[r2SCAN+D4] Li2PtS2 in C2/m: formation energy = -1.06 eV/atom